Calculated properties

Compound; Symmetry; System; Functional; Result
Sn2GeSi; Fmm2; -1.5% (100) biaxial strain, out-of-plane dimension fixed; DFT (r2SCAN); "mean NN distance 2.524 angstrom; distance from silicon to the closest atom in its first coordination shell 2.453 angstrom; distance from Si to its farthest first-shell neighbor 2.596 angstrom"
Ni2AuIn; P4/mmm; on the lattice of Pd2AuIn; DFT (r2SCAN); "mean NN distance 2.836 angstrom; mean bond length between the Ni site and its 12 nearest neighbours 2.867 angstrom"
CV2; P-3m1; under uniaxial strain of +3% in the [0001] direction, other dimensions fixed; DFT (r2SCAN); "mean NN distance 2.028 angstrom; distance from vanadium to the closest atom in its first coordination shell 2.028 angstrom; distance from V to its farthest first-shell neighbor 2.028 angstrom"
Rh2Zr3Cd; Fmmm; on the lattice of Rh2CdIn3; DFT (r2SCAN); "mean NN distance 2.733 angstrom; mean bond length between the Zr site and its 10 nearest neighbours 2.990 angstrom"
2H-WTe2; -; -; r2SCAN+rVV10; "mean NN distance 2.726 angstrom; a-axis length 3.545 angstrom; mean bond length between the Te site and its 3 nearest neighbours 2.726 angstrom"
Sr2Ca2Mg2AsP3; Cm; sheared by +2.25% between the [001] and [010] axes; hybrid DFT (HSE06); "mean NN distance 2.758 angstrom; distance from strontium to the closest atom in its first coordination shell 3.098 angstrom; distance from Sr to its farthest first-shell neighbor 3.242 angstrom"
AlZn3 intermetallic; R-3m; +3% (0001) biaxial strain, out-of-plane dimension fixed; DFT (r2SCAN); "mean NN distance 2.758 angstrom; distance from zinc to the closest atom in its first coordination shell 2.758 angstrom; distance from Zn to its farthest first-shell neighbor 2.876 angstrom"
LiPd2Ni9; P-3m1; on the lattice of LiPd2Cu9; DFT (r2SCAN); "mean NN distance 2.562 angstrom; mean bond length between the Ni site and its 12 nearest neighbours 2.582 angstrom"
barium zinc cadmium germanide (Ba2ZnCd3Ge4); C222; at the lattice parameters of Ba2MgCd3Ge4; DFT (r2SCAN); "mean NN distance 2.866 angstrom; mean bond length between the Zn site and its 4 nearest neighbours 2.721 angstrom"
NaAgYInI6; R3; +2% biaxial strain in the (0001) plane, other dimensions held; hybrid DFT (HSE06); "mean NN distance 3.124 angstrom; distance from iodine to the closest atom in its first coordination shell 3.052 angstrom; distance from I to its farthest first-shell neighbor 3.596 angstrom"
vanadium nitride (V3N); P6322; at the lattice parameters of Fe3N; DFT (r2SCAN); "mean NN distance 1.901 angstrom; mean bond length between the V site and its 2 nearest neighbours 1.901 angstrom"
chalcopyrite ZnSnP2; I-42d; +2% (001) biaxial strain, out-of-plane dimension fixed; DFT (PBEsol); "mean NN distance 2.436 angstrom; distance from tin to the closest atom in its first coordination shell 2.545 angstrom; distance from Sn to its farthest first-shell neighbor 2.545 angstrom"